Calculated properties

amorphous Si₃N₄ film surface with NH₂ and NH site densities of 4.3 and 4.3 nm⁻², respectively, reaction Ru(tmm)(CO)3 → Ru(tmm)(CO)2* + CO (Ru(tmm)(CO)3 = tricarbonyl(trimethylenemethane)ruthenium) at a full inhibitor layer of 1,2,4-triazole (bound by triazole + NH2* → C2H2N3* + NH3; 3.4 per nm²), less one molecule per cell,, 1.16 nm² cell | rev-vdW-DF2//r²SCAN+rVV10 (remark: not checked against measurements; its edge-sharing tetrahedra may be unusually reactive; one patch of a glass that a learned potential made; the slab has a lower form) | E_TS relative to the separated reactants: 1.34 eV | energy barrier with respect to the adsorbed state: 2.03 eV | inhibitor-induced shift in transition-state energy (inhibited minus uninhibited surface, each at its best site): 0.35 eV | ΔE_rxn (separated reactants → adsorbed products): 0.68 eV | ΔE_rxn (separated reactants → separated products): 0.89 eV